DFT results

Co substituting for Ni in ZrIr2Ni [P4/mmm] (1 in 8) was studied in HSE06, where its D(E) averaged from about 0.4 eV below to about 0.4 eV above E_F equals 0.525 states/eV per atom.